[ωB97X-D3(BJ)] intermediate of the gas-phase ligand exchange Mo(CH2CHCH2)Cp(CO)2 + AlH3 → MoHCp(CO)2 + AlH2(CH2CHCH2), singlet, with both the old and the new bonds: entropy at 298 K and 1 bar relative to the separated reactants = -150.2 J/(mol K), Mo-Al distance (additional bond between the two reactants) = 2.76 Å, Mo-Al Mayer bond order (additional bond between the two reactants) = 0.47, total Hirshfeld charge on the first reactant's atoms = 0.21 e
[ωB97X-D3(BJ)] intermediate in the gas-phase ligand-exchange reaction ZnCl₂ + AlH(CH₃)₂ → ZnHCl + Al(CH₃)₂Cl, singlet, with both the old and the new bonds: entropy at 298 K and 1 bar relative to the separated reactants = -149.9 J/(mol K), Zn-Al distance (additional bond between the two reactants) = 2.72 Å, Zn-Al Mayer bond order (additional bond between the two reactants) = 0.16, total Hirshfeld charge on the first reactant's atoms = 0.02 e
[ωB97X-D3(BJ)] pre-reaction complex of the gas-phase protolysis TaF₅ + CH₃CH(CH₃)OH → Ta(CH₃CH(CH₃)O)F₄ + HF, singlet: entropy at 298 K and 1 bar relative to the separated reactants = -159.6 J/(mol K), total Hirshfeld charge on the first reactant's atoms = -0.30 e
[ωB97X-D3(BJ)] the reactant complex of the gas-phase reaction Mo(CO)5 + Si(OH)(NH2)3 → MoH(OSi(NH2)3)(CO)5, singlet; second reactant: a molecular model of a silanol on nitride; surface modeled: silicon nitride: entropy at 298 K and 1 bar relative to the separated reactants = -179.8 J/(mol K), Mo-N distance (additional bond between the two reactants) = 2.35 Å, Mo-N Mayer bond order (additional bond between the two reactants) = 0.37, total Hirshfeld charge on the first reactant's atoms = -0.17 e
[ωB97X-D3(BJ)] pre-reaction complex of the gas-phase ligand exchange PtF₆ + AlH₃ → PtHF₅ + AlH₂F, triplet: entropy at 298 K and 1 bar relative to the separated reactants = -116.4 J/(mol K), F-Al distance (additional bond between the two reactants) = 1.90 Å, F-Al Mayer bond order (additional bond between the two reactants) = 0.52, total Hirshfeld charge on the first reactant's atoms = -0.17 e, net spin population on the first reactant's atoms = 1.04
[ωB97X-D3(BJ)] reactant complex of the gas-phase reaction HfCp2Cl2 + Si(OH)(NH2)3 → Hf(OSi(NH2)3)CpCl2 + CpH, singlet; second reactant: a molecular model of a silanol on nitride; surface modeled: silicon nitride: entropy at 298 K and 1 bar relative to the separated reactants = -210.3 J/(mol K), Hf-N distance (additional bond between the two reactants) = 2.37 Å, Hf-N Mayer bond order (additional bond between the two reactants) = 0.51, total Hirshfeld charge on the first reactant's atoms = -0.09 e
[ωB97X-D3(BJ)] product complex of the gas-phase reaction Si(CH3)2(N(CH3)2)2 + Si(OCH3)(OSiH3)3 → Si(CH3)2(OCH3)(N(CH3)2) + Si(OSiH3)3(N(CH3)2), singlet; second reactant: a molecular model of a methoxy group; surface modeled: silica: entropy at 298 K and 1 bar relative to the separated reactants = -212.3 J/(mol K), total Hirshfeld charge on the first reactant's atoms = 0.13 e
[ωB97X-D3(BJ)] the product complex of the gas-phase ligand exchange Rh(CH2CHCH2)3 + BH3 → RhH(CH2CHCH2)2 + BH2CH2CHCH2, singlet: entropy at 298 K and 1 bar relative to the separated reactants = -139.5 J/(mol K), Rh-B distance (additional bond between the two reactants) = 2.22 Å, Rh-B Mayer bond order (additional bond between the two reactants) = 0.37, Rh-H distance (additional bond between the two reactants) = 1.77 Å, Rh-H Mayer bond order (additional bond between the two reactants) = 0.32, total Hirshfeld charge on the first reactant's atoms = 0.24 e
[ωB97X-D3(BJ)] the product complex of the gas-phase silylation InF3 + Si2H6 → In(SiH3)F2 + SiH3F, singlet: entropy at 298 K and 1 bar relative to the separated reactants = -127.4 J/(mol K), total Hirshfeld charge on the first reactant's atoms = -0.27 e
[ωB97X-D3(BJ)] an intermediate of the gas-phase silylation Ir(acac)(CO)2 + Si2H6 → Ir(SiH3)(CO)2 + SiH3OC(CH3)(CHC(CH3)(O)), singlet, whose only reacting bonds are the old Ir-O and the new Ir-Si; acac: acetylacetonate: entropy at 298 K and 1 bar relative to the separated reactants = -153.0 J/(mol K), Ir-Si distance (additional bond between the two reactants) = 2.36 Å, Ir-Si Mayer bond order (additional bond between the two reactants) = 0.88, total Hirshfeld charge on the first reactant's atoms = 0.17 e
[ωB97X-D3(BJ)] reactant complex of the gas-phase reaction Mo(cyclo[CH2CHCHCHCHCHCH])(CO)2 + HOSiH2OSiH2OH → MoH(cyclo[CH2CHCHCHCHCHCH])(OSiH2OSiH2OH)(CO)2, singlet; second reactant: a molecular model of a pair of neighbouring silanols; surface modeled: silica: entropy at 298 K and 1 bar relative to the separated reactants = -200.1 J/(mol K), Mo-Si distance (additional bond between the two reactants) = 2.49 Å, Mo-Si Mayer bond order (additional bond between the two reactants) = 0.71, Mo-H distance (additional bond between the two reactants) = 1.71 Å, Mo-H Mayer bond order (additional bond between the two reactants) = 0.57, total Hirshfeld charge on the first reactant's atoms = 0.24 e
[ωB97X-D3(BJ)] product complex of the gas-phase ligand exchange ScCp3 + Al(CH3)3 → Sc(CH3)Cp2 + Al(CH3)2Cp, singlet: entropy at 298 K and 1 bar relative to the separated reactants = -193.9 J/(mol K), Sc-Al distance (additional bond between the two reactants) = 2.84 Å, Sc-Al Mayer bond order (additional bond between the two reactants) = 0.19, Sc-C distance (additional bond between the two reactants) = 2.45 Å, Sc-C Mayer bond order (additional bond between the two reactants) = 0.52, Sc-H distance (additional bond between the two reactants) = 2.23 Å